First-principles data

formula, space group, functional, result
IrRhCrW, Pmmm, r2SCAN meta-GGA, Drude plasma frequency 5.08 eV; rms electron group velocity at EF 5.50 ×10⁵ m/s; ρ0λ product 11.8 ×10⁻¹⁶ Ω m²; minimum plasma energy ħω_p 4.64 eV; largest principal plasma frequency 5.60 eV; electrical resistivity times electron mean free path (ρ·λ) for transport along the best axis 10.0 ×10⁻¹⁶ Ω m²
Fr3Au4, Cmcm, r2SCAN meta-GGA, Drude plasma frequency 2.91 eV; rms electron group velocity at EF 7.84 ×10⁵ m/s; ρ0λ product 47.0 ×10⁻¹⁶ Ω m²; minimum plasma energy ħω_p 1.37 eV; largest principal plasma frequency 4.27 eV; electrical resistivity times electron mean free path (ρ·λ) for transport along the best axis 23.4 ×10⁻¹⁶ Ω m²
Ti6N, P-31m, r2SCAN meta-GGA, Drude plasma frequency 2.25 eV; rms electron group velocity at EF 1.97 ×10⁵ m/s; ρ0λ product 21.0 ×10⁻¹⁶ Ω m²; minimum plasma energy ħω_p 2.06 eV; largest principal plasma frequency 2.58 eV; electrical resistivity times electron mean free path (ρ·λ) for transport along the best axis 15.4 ×10⁻¹⁶ Ω m²
NpMn2, Fd-3m, r2SCAN meta-GGA, Drude plasma frequency 2.87 eV; rms electron group velocity at EF 2.40 ×10⁵ m/s; ρ0λ product 17.8 ×10⁻¹⁶ Ω m²; transport spin polarization 41 %
La2IrPd3Ge4, P4mm, r2SCAN meta-GGA, Drude plasma frequency 4.07 eV; rms electron group velocity at EF 4.79 ×10⁵ m/s; ρ0λ product 15.2 ×10⁻¹⁶ Ω m²; minimum plasma energy ħω_p 2.21 eV; largest principal plasma frequency 4.73 eV; electrical resistivity times electron mean free path (ρ·λ) for transport along the best axis 11.4 ×10⁻¹⁶ Ω m²
InCuCoTi, F-43m, r2SCAN meta-GGA, Drude plasma frequency 2.02 eV; rms electron group velocity at EF 2.37 ×10⁵ m/s; ρ0λ product 31.2 ×10⁻¹⁶ Ω m²
Cu2TmSi2, I4/mmm, r2SCAN meta-GGA, Drude plasma frequency 4.86 eV; rms electron group velocity at EF 7.98 ×10⁵ m/s; ρ0λ product 17.5 ×10⁻¹⁶ Ω m²; minimum plasma energy ħω_p 4.53 eV; largest principal plasma frequency 5.02 eV; electrical resistivity times electron mean free path (ρ·λ) for transport along the best axis 17.0 ×10⁻¹⁶ Ω m²
Ag4Au3Sn, Immm, r2SCAN meta-GGA, Drude plasma frequency 7.08 eV; rms electron group velocity at EF 10.8 ×10⁵ m/s; ρ0λ product 10.9 ×10⁻¹⁶ Ω m²; minimum plasma energy ħω_p 6.18 eV; largest principal plasma frequency 7.73 eV; electrical resistivity times electron mean free path (ρ·λ) for transport along the best axis 9.16 ×10⁻¹⁶ Ω m²